Computed values

Crystal & System & Theory & Remark & Relaxation volume for q = +1, E_F at the VBM [Å^3] & V_rel (q = +1, E_F = CBM) [Å^3] \\
\hline
monoclinic HfO2 & interstitial Ni (Ni_i), in its lowest form at each charge & HSE & not checked against measurements & 6.0 & 6.1 \\